When Nd5Cu5O13 (P2/m) is calculated with DFT-r2SCAN, the number of electrons in occupied 5d states per Nd atom is 1.2, the DOS-weighted average of E − E_F over occupied Nd 5d states is -4.21 eV, the number of electrons in occupied 3d states per Cu atom is 9.2, the DOS-weighted average of E − E_F over occupied Cu 3d states is -3.16 eV, the number of electrons in occupied 2p states per O atom is 5.0 and the DOS-weighted average of E − E_F over occupied O 2p states is -3.89 eV.

When K2TlNpCl6 (P21/c) is calculated with DFT-HSE06, the calculated energy gap is 3.67 eV.

We ran DFT-r2SCAN on Ca2Mg6In3 (P-62m) and found that its absorption cross section per unit volume of a small sphere in water from 400 to 700 nm is 17 μm²/μm³ and its absorption cross section per unit volume of a small sphere in water from 700 to 1350 nm is 4.5 μm²/μm³.

We ran DFT-r2SCAN on YHf2Co2 (I4/mmm) and found that its density of states at the Fermi energy including spin-orbit interaction is 0.60 per eV per atom and its cohesive energy with SOC is 5.22 eV per atom.